Calculated properties

rev-vdW-DF2 gives the band of the wag of NH2 bonded to Hf and Si (one mode per cell) at the reacting site after the step N-H* + HfCl4 → N-HfCl3* + HCl on fully passivated Si(100)-2×1 with one NH2 on each dimer atom along one side of the row and one H on each along the other (in-plane cell area of 1.2 nm²) (remark: the product may have lower forms) a harmonic vibrational wavenumber ν̃ of 924 cm⁻¹.